DFT results

We ran r2SCAN on the (100) surface of CuRh5 (space group #12) (film 11.9 angstroms in thickness) and found that its work function φ is 4.39 eV.
When the (010) surface of Au2Pd2Ca7 (space group #44) (film 15.2 angstroms in thickness) is calculated with PBEsol, the work function φ is 3.10 eV.
We ran r2SCAN on the (001) surface of Ga3ZnLa (space group #11) (film 5.7 angstroms in thickness) (remark: doubtful) and found that its work function φ is 3.59 eV.
When the (110) surface of AgCu2 (space group I4/mmm) (5.7 Å film) is calculated with r2SCAN, the work function φ is 4.54 eV.
When the (10-10) surface of Al3CuNi2Y3 (space group #189) (film 6.0 angstroms in thickness) is calculated with r2SCAN, the work function φ is 2.85 eV.
When the (101) surface of AuPtCa4 (space group #123) (film 12.1 angstroms in thickness) is calculated with mBEEF, the work function φ is 2.80 eV.
We ran r2SCAN+SOC on the (010) surface of PtIrGe2 (space group #11) (film 5.5 angstroms in thickness) and found that its work function φ is 4.79 eV.
We ran LDA on the (11-20) surface of AgBa2Si (space group #160) (film 6.8 angstroms in thickness) and found that its work function φ is 2.02 eV.